Simulation summary

Formula; Space group; Case; Theory; Remark; Result
orthorhombic Cd2 S1 Se2 Zn1; Cmc21; -; r²SCAN; -; calculated band gap E_g 1.48 eV
Pt2Te; P63/mmc; (10-10) surface, 13.5 Å film; r2SCAN+SOC; doubtful; N(E) within ~0.2 eV of E_F 0.541 states/eV per atom
orthorhombic iron vanadate (FeVO4); Imma; substitutional fluorine impurity at the oxygen site (next to 1 V), sublattice concentration 1/16; r²SCAN; -; "lattice parameter a 5.946 angstrom; b lattice parameter 6.178 angstrom; unit-cell parameter c 6.713 angstrom; ⟨d_NN⟩ at the dopant site 1.974 angstrom; change in cell volume per atom -0.426 %"
tetragonal Ag2 Cu1 S4 Sb1; I-42m; substitutional tellurium impurity at the sulfur site, sublattice concentration 1/16; mBEEF; -; N(E) within ~0.4 eV of E_F 0.170 states/eV per atom
triclinic copper metavanadate (CuV2O6); P-1; (110) face, 9.6-Å-thick slab; HISS; -; net spin moment 0.11 μ_B/atom
rhombohedral Ni-Au-In compound Ni3Au2In2; R-3m; (0001) face, 13.3-Å-thick slab; WC; doubtful: it includes the strain energy of another functional's geometry; surface formation energy 1.44 J/m2
orthorhombic ZrTi2N (zirconium titanium nitride); Cmmm; -; r²SCAN; -; N(E) within ~0.4 eV of E_F 0.549 states/eV per atom
Mg6Rh2Pd; P-3m1; Zn substituting for Mg (next to 3 Mg, 1 Pd and 3 Rh), 1 in 24; optB88-vdW; doubtful: it includes the strain energy of another functional's geometry; substitution energy E_sub -0.07 eV